According to PBEsol on rescaled r2SCAN geometries (VASP), H occupying an interstitial site at a (6,2) double Shockley fault lying in the (0001) plane of SiC (P63mc, No. 186) (4H polytype, Zhdanov numbers counted towards the Si face, charge +1, relative to its lowest site in the bulk on the polar fault's lower-energy side) (remark: not checked against measurements; a relaxation didn't converge; uncertain by about 0.01 eV from the potential step across the fault) has a site energy (2.2 Å from the fault's middle towards the anion face, beside 1 C) of 0.071 eV and a site energy (4.8 Å from the fault's middle towards the anion face, beside 1 C) of 0.017 eV.
At the PBEsol on rescaled r2SCAN geometries (VASP) level, Sc_Ag at the (111) intrinsic stacking fault in Ag (Fm-3m, No. 225) (relative to its site in the bulk) (remark: not checked against measurements) shows a site energy (1.2 Å from the fault's middle, in hexagonal stacking) of 0.006 eV and a site energy (3.6 Å from the fault's middle, in cubic stacking) of -0.001 eV.
According to GGA-PBEsol, the solute Al on the (0001) surface of Ru (P63/mmc) (unreconstructed, with the B step (close-packed, with a triangular microfacet), on the vicinal (01-19) surface with terraces 10.5 Å wide on average, between A and B steps in turn, one Al per 8.1 Å of step, relative to Al in place of a top-layer Ru atom in the terrace's middle) (remark: not checked against measurements) has a site energy (in place of a step-edge Ru atom) of -0.11 eV, a site energy (in place of a top-layer Ru atom at the step's foot) of 0.74 eV, a site energy (attached to the step as an adatom, with the extra Ru atom at the bulk's energy) of 0.38 eV and a site energy (as an adatom on the terrace, with the extra Ru atom at the bulk's energy) of 1.22 eV.
According to r2SCAN (VASP), substitutional Ti on the Si site at the (111) extrinsic stacking fault in Si (Fd-3m, No. 227) (charge 0, relative to its site in the bulk) (remark: not checked against measurements) has a site energy (1.2 Å from the fault's middle, in cubic stacking) of -0.034 eV, a site energy (2.0 Å from the fault's middle, in hexagonal stacking) of -0.013 eV, a site energy (4.3 Å from the fault's middle, in hexagonal stacking) of -0.026 eV, a site energy (5.1 Å from the fault's middle, in cubic stacking) of -0.040 eV and a site energy (13.8 Å from the fault's middle, in cubic stacking) of 0.000 eV.
At the r2SCAN (VASP) level, argon interstitial at an intrinsic-type stacking fault with (111) fault plane in Ge (Fd-3m, No. 227) (charge 0, relative to its lowest site in the bulk) (remark: not checked against measurements) shows a site energy (1.6 Å from the fault's middle, beside 6 Ge) of -1.436 eV, a site energy (4.5 Å from the fault's middle, beside 4 Ge) of 0.005 eV and a site energy (11.1 Å from the fault's middle, beside 4 Ge) of 0.001 eV.
According to r2SCAN+rVV10 on rescaled PBEsol geometries, the Ag impurity on the (111) surface of Cu (Fm-3m, No. 225) (unreconstructed, with the B step (close-packed, with a triangular microfacet), on the vicinal (332) surface with terraces 11.7 Å wide, one Ag per 7.6 Å of step, relative to Ag in place of a top-layer Cu atom in the terrace's middle) (remark: not checked against measurements) has a site energy (in place of a step-edge Cu atom) of -0.18 eV, a site energy (in place of a top-layer Cu atom at the step's foot) of 0.32 eV, a site energy (attached to the step as an adatom, with the extra Cu atom at the bulk's energy) of -0.01 eV and a site energy (as an adatom on the terrace, with the extra Cu atom at the bulk's energy) of 0.49 eV.
At the RPBE on rescaled r2SCAN geometries (VASP) level, interstitial F at the coherent twin boundary on (111) in Al (Fm-3m) (relative to its lowest site in the bulk) (remark: not checked against measurements) shows a site energy (1.7 Å from the fault's middle, beside 4 Al) of -0.027 eV.
At the PBEsol on rescaled r2SCAN geometries (VASP) level, helium interstitial at an intrinsic-type stacking fault with (111) fault plane in InP (F-43m, No. 216) (charge 0, relative to its lowest site in the bulk) (remark: not checked against measurements) shows a site energy (1.8 Å from the fault's middle towards the anion face, beside 3 In and 3 P) of -0.167 eV.
According to RPBE on rescaled r2SCAN geometries (VASP), the Sc vacancy at the (111) coherent twin boundary in ScAl3 (Pm-3m, No. 221) (a mirror twin, relative to its site in the bulk) (remark: not checked against measurements; the reference site may not be converged) has a site energy (0.0 Å from the fault's middle, beside 12 Al) of -0.083 eV and a site energy (2.3 Å from the fault's middle, beside 12 Al) of -0.122 eV.
According to r2SCAN (VASP), Sn_Sb at the (111) intrinsic stacking fault in InSb (F-43m, No. 216) (charge -1, relative to its site in the bulk on the polar fault's lower-energy side) (remark: not checked against measurements; uncertain by about 0.005 eV from the potential step across the fault) has a site energy (0.5 Å from the fault's middle towards the anion face, in hexagonal stacking) of 0.019 eV, a site energy (3.3 Å from the fault's middle towards the cation face, in hexagonal stacking) of 0.008 eV, a site energy (4.3 Å from the fault's middle towards the anion face, in cubic stacking) of 0.003 eV and a site energy (7.1 Å from the fault's middle towards the cation face, in cubic stacking) of -0.001 eV.
At the r2SCAN (VASP) level, Y_Ga at the (111) intrinsic stacking fault in GaAs (F-43m, No. 216) (charge 0, relative to its site in the bulk) (remark: not checked against measurements) shows a site energy (0.4 Å from the fault's middle towards the cation face, in hexagonal stacking) of -0.199 eV, a site energy (2.9 Å from the fault's middle towards the anion face, in hexagonal stacking) of -0.080 eV, a site energy (3.7 Å from the fault's middle towards the cation face, in cubic stacking) of -0.126 eV and a site energy (10.2 Å from the fault's middle towards the cation face, in cubic stacking) of -0.002 eV.
At the r2SCAN (VASP) level, S_As at the (111) intrinsic stacking fault in InAs (F-43m, No. 216) (charge +1, relative to its site in the bulk on the polar fault's lower-energy side) (remark: not checked against measurements; uncertain by about 0.005 eV from the potential step across the fault) shows a site energy (0.4 Å from the fault's middle towards the anion face, in hexagonal stacking) of -0.002 eV, a site energy (3.1 Å from the fault's middle towards the cation face, in hexagonal stacking) of -0.009 eV, a site energy (4.0 Å from the fault's middle towards the anion face, in cubic stacking) of 0.024 eV and a site energy (11.1 Å from the fault's middle towards the anion face, in cubic stacking) of 0.029 eV.
According to r2SCAN (VASP), Mg_Au at the (111) intrinsic stacking fault in Au (Fm-3m, No. 225) (relative to its site in the bulk) (remark: not checked against measurements) has a site energy (1.2 Å from the fault's middle, in hexagonal stacking) of -0.010 eV, a site energy (3.6 Å from the fault's middle, in cubic stacking) of -0.010 eV, a site energy (6.0 Å from the fault's middle, in cubic stacking) of -0.001 eV and a site energy (10.7 Å from the fault's middle, in cubic stacking) of 0.001 eV.
At the PBEsol on rescaled r2SCAN geometries (VASP) level, Bi_P at the (110) APB in GaP (F-43m, No. 216) (after sliding sideways from the ideal structure, charge 0, relative to its site in the bulk) (remark: not checked against measurements; the reference site may not be converged) shows a site energy (1.0 Å from the fault's middle, beside 1 P and 3 Ga) of -0.205 eV and a site energy (2.9 Å from the fault's middle, beside 4 Ga) of 0.107 eV.
According to r2SCAN (VASP), P_Sb at the (110) APB in GaSb (F-43m, No. 216) (charge 0, relative to its site in the bulk) (remark: not checked against measurements) has a site energy (1.2 Å from the fault's middle, beside 3 Ga and 1 Sb) of 0.150 eV, a site energy (3.2 Å from the fault's middle, beside 4 Ga) of -0.008 eV and a site energy (5.4 Å from the fault's middle, beside 4 Ga) of 0.003 eV.
At the PBEsol on rescaled r2SCAN geometries (VASP) level, As_P at the (111) intrinsic stacking fault in AlP (F-43m, No. 216) (charge 0, relative to its site in the bulk) (remark: not checked against measurements) shows a site energy (0.4 Å from the fault's middle towards the anion face, in hexagonal stacking) of -0.004 eV and a site energy (2.8 Å from the fault's middle towards the cation face, in hexagonal stacking) of -0.003 eV.